DFT results

## Ba4As2O(100) slab (I4mm, no. 107), 12.6-Å-thick slab
HSE06 results
remark: doubtful: it includes the strain energy of another functional's geometry
surface energy: 0.56 J/m²

## CoCuSn6 (R-3), (10-10) surface, 7.0 Å film
HSE06 results
remark: doubtful: it includes the strain energy of another functional's geometry
surface energy: 0.28 J/m²